{"compound": "hydroxylated monoclinic HfO2(-111), with 2.3 terminal OH and 2.3 bridging OH per nm²", "system": "surface Hf atom (bonded to 6 O, and to Cl of the adsorbate; 1.8 Å below the adsorbate-free surface's top heavy atom; one of 2 alike) beside intact adsorbed SiMeCl3, coverage 0.76 per nm²", "method": "r²SCAN on r²SCAN+rVV10 geometries", "remark": "at best metastable, as a reacted form is lower", "Bader charge of Hf (ground state) [e]": 2.64, "Bader charge of Hf (with the core hole, counting its charge) [e]": 2.77, "range of the initial-state Hf 4f7/2 shifts over the like atoms (highest less lowest) [eV]": 0.23}
{"compound": "gaseous SiBr(OMe)3", "system": "name: bromotrimethoxysilane", "method": "G0W0@ωB97X-D3(BJ)//ωB97X-D3(BJ)", "binding energy of occupied level 1 (counted from the highest, with levels of like energy grouped) [eV]": 10.7, "binding energy of occupied level 2 (counted from the highest, with levels of like energy grouped) [eV]": 11.3, "binding energy of occupied level 3 (counted from the highest, with levels of like energy grouped) [eV]": 11.6, "binding energy of occupied level 4 (counted from the highest, with levels of like energy grouped) [eV]": 12.0, "binding energy of occupied level 5 (counted from the highest, with levels of like energy grouped) [eV]": 12.3, "binding energy of occupied level 6 (counted from the highest, with levels of like energy grouped) [eV]": 13.9}
{"compound": "α-In2Se3-structured AlGaSe2Te monolayer ordered Se-Al-Te-Ga-Se from its bottom face", "system": "AbBaC polar variant, separately relaxed lattice constant, reference polar form with tetrahedral metal at the bottom", "method": "GGA-PBEsol", "remark": "not checked against measurements; rough, as the gap is nearly or fully closed; the gap closes away from the polar form, so it's sensitive to the k-mesh; the polar form is unstable", "energy relative to the polar form [meV per 5-atom cell]": -29.19}
{"compound": "In_i in amorphous La2Si2O7", "system": "defect charge +2, EF at mid-gap, mean over cells (lowest-energy site in each)", "method": "HSE06 on r²SCAN geometries", "remark": "not checked against measurements; a learned potential made the glass", "solution energy (against a free In atom) [eV]": -1.16}
{"compound": "otherwise clean InSb(110) surface", "system": "reaction H2(g) + CH3* → H* + CH4(g) (exchange with a surface group; the molecule's H atom bonds to the surface group's C atom, and the rest of the molecule stays on the surface) at a surface In atom, H bonded to a neighbouring Sb, A = 1.80 nm² per cell", "method": "r²SCAN+rVV10", "remark": "not checked against measurements", "activation barrier (from the adsorbed state) [eV]": 1.33, "transition-state energy (relative to the separated reactants) [eV]": 1.25, "reverse barrier (from the adsorbed products) [eV]": 1.61, "overall barrier (largest rise from any state to a later one, desorption included) [eV]": 1.33}
{"compound": "monoclinic zirconia", "system": "Nb–vacancy defect pair (Nb_Zr–V_O), charge 0, spin 1/2, on the O site with 4 Zr at a mean 2.21 Å, about C1 symmetry, nucleus: Zr with 6 O at 2.04 to 2.25 Å, 3.46 Å from the atom with the most spin", "method": "DD-PBE0 on HSE06 geometries", "remark": "hardly checked against measurements for such a metal; the isotropic part lacks core polarization", "axial ⁹¹Zr hyperfine coupling b (A∥ = a + 2b) [MHz]": -0.96}
{"compound": "zinc diffusion along the Σ5 (210)[001] symmetric tilt grain boundary in fcc rhodium", "method": "RPBE", "remark": "the same calculation in r2SCAN missed its lab check", "migration barrier of the pair of substitutional Zn and a vacancy on Rh sites (along [001]) [eV]": 1.13, "migration barrier of the pair of substitutional Zn and a vacancy on Rh sites (along [1-20]) [eV]": 1.37, "migration barrier of the Zn interstitial or interstitialcy (along [001]) [eV]": 1.08, "migration barrier of the Zn interstitial or interstitialcy (along [1-20]) [eV]": 1.47}
{"compound": "GaAlSb2", "space_group": "P-4m2", "system": "Li on Al's site, an ordered alloy", "method": "r²SCAN+rVV10 with HSE06 band edges + a hydrogenic model with r²SCAN's band mass", "remark": "spin-orbit coupling matters here, and is left out", "transition level above valence band (0/-1) [eV]": 0.02, "transition level below conduction band (0/-1) [eV]": 1.07, "transition level above valence band (-1/-2) [eV]": 0.09, "transition level below conduction band (-1/-2) [eV]": 1.01}
{"compound": "Br-terminated Si(111) (one Br per surface Si atom)", "system": "etch step (*Si)3SiBr + MeOH(g) → (*Si)3Si(OCH3) + HBr(g) (MeOH replacing Br), 1.15 nm² supercell", "method": "transition-state theory on r²SCAN+rVV10", "remark": "this method missed its lab check on barriers", "log10 of the rate of crossing the barrier in s⁻¹ (from the gas at 1 Torr, per free site, 25 °C)": -40.8, "log10 of the rate of crossing the barrier in s⁻¹ (from the gas at 1 Torr, per free site, 250 °C)": -23.4, "log10 of the rate of crossing the barrier in s⁻¹ (from the gas at 1 Torr, per free site, 600 °C)": -14.0, "log10 of the rate constant of crossing the barrier in s⁻¹ (from the adsorbed state, 25 °C)": -34.7, "log10 of the rate constant of crossing the barrier in s⁻¹ (from the adsorbed state, 250 °C)": -16.0, "log10 of the rate constant of crossing the barrier in s⁻¹ (from the adsorbed state, 600 °C)": -6.1}
{"compound": "HfZrO4 (HZO)", "space_group": "Pc, no. 7", "system": "substitutional Sb on the Hf site, spin state with total moment 1 μB for defect charge 0 and 0 μB for defect charge -1", "method": "HSE", "remark": "one charge is never the lowest (negative U); such energies were too low in their lab check", "vertical emission energy if radiative (electron capture at charge 0) [eV]": 1.53, "vertical photoionization energy (electron release from charge -1) [eV]": 3.85}
{"compound": "SiH2I2(ads) → SiH2I(ads) + I(ads) on Si-terminated IrSi(011), axes b < a < c, at an Si precoverage of 7.6 nm⁻²", "system": "1.57 nm² surface supercell", "method": "harmonic transition-state theory on optB88-vdW//rev-vdW-DF2", "remark": "the same calculation in rev-vdW-DF2 missed its lab check on clean surfaces' barriers; the surface itself rearranges; DFT didn't follow the whole path", "log10 of the backward rate constant in s⁻¹ (300 °C, per site at unit coverages)": 1.7}
{"compound": "(10-10) surface of GaN with one NH2 bonded to each outermost gallium atom and one H to each outermost nitrogen atom", "system": "etch step *NH + HBr(g) → Br (held as an anion, near the surface but with no covalent bond to it) + *NH-H (HBr splitting its H-Br bond), 0.99 nm² supercell", "method": "r²SCAN+rVV10", "theoretical gap of the thin slab with its surface states (before the step) [eV]": 2.56, "theoretical gap of the thin slab with its surface states (with the products adsorbed) [eV]": 2.07}
{"compound": "clean W(110) surface", "system": "Br atom (in Br2Ti; bonded to Ti, and to W of the surface; one of 2 alike) of reacted TiBr4 (split into Br2Ti (on W) and 2 × Br (on W)), θ = 0.88 nm⁻²", "method": "PBEsol ΔSCF on r²SCAN+rVV10 geometries", "remark": "its lab check passed, but had no case like this; other products may be lower", "core-level Br 3d5/2 binding energy (from the Fermi level, calibrated to one measured line) [eV]": 69.37}
{"compound": "β-Si3N4(0001) with 6.0 NH2 and 6.0 NH per nm²", "system": "band of the antisymmetric Si-C stretch of CH3 bonded to Si (mixed with the rock of CH3 bonded to Si; 2 modes per cell) at the reacting site after the step N-H* + SiMe3Cl → N-SiMe3* + HCl, 1.5 nm² cell", "method": "r²SCAN+rVV10", "remark": "such values missed their lab check in r2SCAN+rVV10; the product may have lower forms; less sure, as it couples to atoms that were held", "harmonic wavenumber of the band's lowest mode [cm-1]": 681, "harmonic wavenumber of the band's highest mode [cm-1]": 690}
{"compound": "germanium-I", "system": "In–S defect pair (In_Ge–S_Ge), at the measured lattice, charge 0, spin 1/2, about C3v symmetry, nucleus: Ge with 4 Ge at 2.45 to 2.46 Å, 9.8 Å from the atom with the most spin, mean of 3 alike", "method": "PBEsol on HSE06 geometries", "remark": "the cell is far too small for this state; sensitive to the k-mesh", "net spin on the atom (in its Voronoi cell) [electrons]": 0.005}
{"compound": "gas-phase dissociative electron attachment e⁻ + Ti(tBu)(OMe)3 → Ti(tBu)(OMe)2⁻ (rearranged) + OCH3", "method": "PBE0-D3(BJ)//ωB97X-D3(BJ)", "remark": "not checked against measurements; a ground state's spin is unsure", "thermochemical threshold energy at 0 K [eV]": 3.99}